{"compound": "C", "space_group": "Fd-3m", "system": "Mg on C's site next to S on C's site, charge +1, spin 1/2, about C3v symmetry, nucleus: Mg with 9 C at 1.82 to 2.24 Å and 1 S at 2.16 Å, part of the defect, 1.82 Å from the atom with the most spin", "method": "r2SCAN on HSE06 geometries", "²⁵Mg NQCC [MHz]": 24.3, "Voronoi atomic spin population ρ [electrons]": 0.050}
{"compound": "wurtzite AlN", "space_group": "P63mc, No. 186", "system": "Pd at the Al position, charge -1, spin 1, about Cs symmetry, nucleus: Al with 4 N at 1.81 to 1.90 Å, 3.16 Å from the atom with the most spin, mean of 2 alike", "method": "PBEsol on HSE06 geometries", "²⁷Al nuclear quadrupole coupling constant (NQCC) [MHz]": -5.79, "Voronoi atomic spin population ρ [electrons]": 0.001}
{"compound": "polar orthorhombic (Pca21) ZrO2 with La on 12.5% of the cation sites and Mo on 6.25% of the cation sites", "system": "stress-free, one quasi-random Zr26La4Mo2O64 cell", "method": "DFT (PBEsol)", "remark": "not checked against measurements; uncertain, as one strain is very soft", "VRH bulk modulus [GPa]": 170, "modulus of rigidity (Hill average) [GPa]": 76}
{"compound": "unterminated amorphous InGaZnO4", "system": "one impact of a neutral 35 eV Ar atom, incident along the normal, aimed at a point 0.1 Å from the middle of the widest gap between the top atoms, on a line that passes 1.13 Å from O 1.8 Å below the top and 1.83 Å from Zn 2.4 Å below the top, slab at 0 K, depths below the host's highest atom, negative above it", "method": "r2SCAN molecular dynamics", "remark": "one trajectory, not a mean; a learned potential made the glass", "depth of the projectile at t = 35.4 fs [Å]": 2.34, "depth of the projectile at t = 42.7 fs [Å]": 2.73, "depth of the projectile at t = 65.2 fs [Å]": 3.50, "depth of the projectile at t = 83.4 fs [Å]": 3.69, "depth of the projectile at t = 181.5 fs [Å]": 3.31, "depth of the projectile at t = 261.7 fs [Å]": 1.46}